At the HSE06 on r²SCAN geometries level, a Zn atom (bonded to 4 O; 2.31 Å from the defect) at an O vacancy holding one H (charge -1; as H on metal; the missing O was bonded to 1 In and 2 Ga; nearest metals Ga at 1.6 Å, Ga at 1.8 Å, In at 2.3 Å, Zn at 3.2 Å and Zn at 3.2 Å) in reduced-density amorphous InGaZnO4 (ρ = 4.75 g cm⁻³) (remark: such values missed their lab check; a learned potential made the glass; metals trap two of the electrons, and in HSE06 such forms are almost never as stable as charge +1) shows a ⁶⁷Zn quadrupolar coupling constant C_Q of 43.0 MHz.

According to r2SCAN meta-GGA, a Zn atom (bonded to 4 O; 2.55 Å from the defect) at an O vacancy holding two H (charge +2; as one H on metal and a hydroxyl; the missing O was bonded to 2 Ga and 1 Zn; nearest metals Ga at 1.4 Å, Zn at 1.9 Å, Ga at 2.3 Å, Zn at 3.6 Å and Zn at 3.6 Å) in Ga-Zn-O in the amorphous phase (Ga:Zn at. ratio 1:5) (remark: such values missed their lab check; a learned potential made the glass; includes a lasting rearrangement of the glass) has a ⁶⁷Zn quadrupolar coupling constant C_Q of 23.0 MHz and an asymmetry ηQ of the quadrupole coupling tensor of 0.28.

According to LAK on r²SCAN geometries, a Zn atom (bonded to 4 O; 3.87 Å from the defect) at an O vacancy holding one H (charge +1; as H on metal; the missing O was bonded to 2 In and 2 Zn; nearest metals Zn at 2.2 Å, In at 2.2 Å, Zn at 2.6 Å, Zn at 2.6 Å and In at 2.7 Å) in amorphous indium gallium zinc oxide with an atomic ratio of In:Ga:Zn = 5:1:6 (remark: such values missed their lab check; a learned potential made the glass) has a ⁶⁷Zn quadrupolar coupling constant C_Q of -12.5 MHz.

According to LAK on r²SCAN geometries, a Zn atom (bonded to 4 O; 2.84 Å from the defect) at interstitial H (charge -1; as H on metal; nearest metals Ga at 1.7 Å, Zn at 2.0 Å, Zn at 2.4 Å, Zn at 2.8 Å and Zn at 3.2 Å) in amorphous In-Ga-Zn oxide (In:Ga:Zn = 2:1:3) (remark: such values missed their lab check; a learned potential made the glass; usually not the lowest form at this charge) has a ⁶⁷Zn quadrupolar coupling constant C_Q of -26.6 MHz.

At the LAK on r²SCAN geometries level, a Zn atom (bonded to 5 O; 3.64 Å from the defect) at an O vacancy holding two H (charge +2; as one H on metal and a hydroxyl; the missing O was bonded to 4 In; nearest metals In at 2.1 Å, In at 2.3 Å, In at 2.6 Å, In at 2.6 Å and In at 3.3 Å) in amorphous indium gallium zinc oxide with an atomic ratio of In:Ga:Zn = 4:2:3 (remark: such values missed their lab check; a learned potential made the glass) shows a ⁶⁷Zn quadrupolar coupling constant C_Q of 8.8 MHz.

At the HSE06 on r²SCAN geometries level, a Zn atom (bonded to 4 O at 1.93 to 2.01 Å) in Ga-Zn-O in the amorphous phase (Ga:Zn at. ratio 1:2) (pristine, quenched model 2) (remark: such values missed their lab check; a learned potential made the glass) shows a ⁶⁷Zn quadrupolar coupling constant C_Q of 26.7 MHz.

According to LAK on r²SCAN geometries, a Zn atom (bonded to 4 O; 2.45 Å from the defect) at interstitial H (charge -1; as H on metal; nearest metals Zn at 1.7 Å, In at 2.0 Å, Zn at 2.4 Å, Zn at 3.1 Å and Ga at 3.3 Å) in amorphous indium gallium zinc oxide with an atomic ratio of In:Ga:Zn = 1:1:4 (remark: such values missed their lab check; a learned potential made the glass; usually not the lowest form at this charge) has a ⁶⁷Zn quadrupolar coupling constant C_Q of -28.5 MHz.

At the r2SCAN meta-GGA level, a Zn atom (bonded to 5 O; 3.57 Å from the defect) at interstitial H (charge -1; as H on metal; nearest metals In at 1.8 Å, In at 2.3 Å, Zn at 2.4 Å, Zn at 3.0 Å and Zn at 3.1 Å) in amorphous In-Ga-Zn oxide (In:Ga:Zn = 2:1:1) (remark: such values missed their lab check; a learned potential made the glass; usually not the lowest form at this charge) shows a ⁶⁷Zn quadrupolar coupling constant C_Q of -25.7 MHz and an asymmetry ηQ of the quadrupole coupling tensor of 0.32.

At the HSE06 on r²SCAN geometries level, a Zn atom (bonded to 4 O; 2.58 Å from the defect) at interstitial H (charge +1; as a hydroxyl; nearest metals Ga at 2.4 Å, Ga at 2.5 Å, Ga at 2.5 Å, Zn at 2.6 Å and Zn at 2.7 Å) in Ga-Zn-O in the amorphous phase (Ga:Zn at. ratio 1:1) (remark: such values missed their lab check; a learned potential made the glass) shows a ⁶⁷Zn quadrupolar coupling constant C_Q of 17.4 MHz.

According to LAK on r²SCAN geometries, a Zn atom (bonded to 5 O; to 4 O without the defect; 4.00 Å from the defect) at an O vacancy holding one H (charge -1; as H on metal; the missing O was bonded to 1 In, 1 Ga and 2 Zn; nearest metals In at 1.7 Å, In at 2.1 Å, Zn at 2.2 Å, Ga at 2.7 Å and Zn at 3.2 Å) in amorphous In-Ga-Zn oxide (In:Ga:Zn = 1:1:2) (remark: such values missed their lab check; a learned potential made the glass; metals trap two of the electrons, and in HSE06 such forms are almost never as stable as charge +1; includes a lasting rearrangement of the glass) has a ⁶⁷Zn quadrupolar coupling constant C_Q of 34.4 MHz.

At the LAK on r²SCAN geometries level, a Zn atom (bonded to 4 O at 1.88 to 2.12 Å) in amorphous indium gallium zinc oxide with an atomic ratio of In:Ga:Zn = 1:3:6 (pristine, quenched model 2) (remark: such values missed their lab check; a learned potential made the glass; the sign means little, as η is near 1) shows a ⁶⁷Zn quadrupolar coupling constant C_Q of -27.8 MHz.

According to HSE06 on r²SCAN geometries, a Zn atom (bonded to 5 O at 1.92 to 2.33 Å) in amorphous indium gallium zinc oxide with an atomic ratio of In:Ga:Zn = 2:3:1 (pristine, quenched model 2) (remark: such values missed their lab check; a learned potential made the glass) has a ⁶⁷Zn quadrupolar coupling constant C_Q of 28.1 MHz.